Simulation summary

r²SCAN predicts that AuCoP in F-43m has a formation energy of 0.10 eV/atom.